rhombohedral Cd4ZnTe5(11-23) surface (R3m) / r2SCAN / surface energy γ: 0.33 J/m2
rhombohedral CaSn2As2 (R-3m) / G₀W₀@r2SCAN (remark: a lower bound) / hot-hole lifetime at 2 eV (G0W0): 32.9 fs / G0W0 hole inelastic mean free path at 2 eV: 16.1 nm
orthorhombic Ti2TaSn (Cmcm) / r2SCAN / atomic volume: 17.9 A^3/atom
tetragonal Hf2ReAg (P4/mmm) / r2SCAN+rVV10 / modulus of rigidity: 62 GPa / elastic modulus (E): 164 GPa
orthorhombic HfSeI (Pmmn) / r2SCAN, from the optical spectrum / free-carrier plasma energy: 3.83 eV
orthorhombic Li2Tl (Cmcm) / r2SCAN / volumetric mass density: 6.37 g/cm^3 / energy relative to competing phases: -9 meV per atom / cohesion energy: 2.02 eV atom⁻¹ / density of states at the Fermi level: 0.27 per eV per atom
BaMg4Si3 (P4/mmm) / r2SCAN / modulus of rigidity: 48 GPa / elastic modulus (E): 111 GPa
orthorhombic Cu2CdGeSe2S2(010) surface (Pmn21) / r2SCAN / IP: 5.20 eV
tetragonal CuBe2AlTe4 (I-42m) / HSE06+D3 / theoretical band gap: 2.26 eV
monoclinic SiSeS (P21/c) / DD-r2SCANH with spin-orbit coupling / excess of the smallest direct bandgap over the fundamental bandgap at the DD-r2SCANH level: 0.02 eV
cubic CaV4S8 (F-43m) / r2SCAN / compression modulus: 64 GPa
trigonal InGeSe3 (P-31m) / full matrix elements in PBEsol, on HSE06's bands / electron mobility μe (full matrix elements): 460 cm² V⁻¹ s⁻¹